DFT results

MoSTe (P63mc, No. 186) / HSEsol / calculated minimum direct energy gap: 1.832 eV
aluminium (Fm-3m, No. 225) / PBE / C44: 35.16 GPa / VRH Poisson's ratio: 0.321 / polycrystalline P-wave velocity: 6.646 km s⁻¹ / transverse acoustic velocity vT in polycrystalline form: 3.410 km s⁻¹ / ΘD (elastic): 446.7 K; vs lab value: C44 29 GPa (fcc, single crystal), Poisson's ratio 0.334, longitudinal speed of sound 6260 m/s (from measured elastic properties), transverse speed of sound 3.1 km/s (273 K), Debye temperature 390 K (fcc, calorimetric, approximate)
MgSnSb2 (R3m, No. 160) / PBE / mean magnitude of the group velocity on the Fermi surface: 3.425 10⁵ m/s
NiAgCu2 (I-4m2, No. 119), +2.4% uniaxial strain parallel to [110] / LDA / average volume per atom: 12.1 Å³ per atom
Mg2CdZn3Se6 (P3m1, No. 156), (11-20) plane strained biaxially by +0.5% / PBEsol / average volume per atom: 24.6 Å³ per atom
PbCd4S4Se (I-4m2), +1.5% biaxial strain in the (100) plane / PBE+D3 / mh* (harmonic average over directions): 1.488 m₀
ZrPtCo5Ge6 (Cmm2, No. 35) / PET-OMat-S (machine-learned potential) (remark: without LO-TO splitting) / highest-frequency Γ mode without LO–TO splitting: 336 cm-1
MoPtNi (Imm2, No. 44), -2% uniaxial strain parallel to [001] / PBEsol / density of states within about 0.2 eV of the Fermi energy: 0.672 states/eV per atom / mean magnitude of the group velocity on the Fermi surface: 4.344 10⁵ m/s / strain energy: 6.253 meV per atom / uniaxial stress (+ tensile, − compressive): -7.382 GPa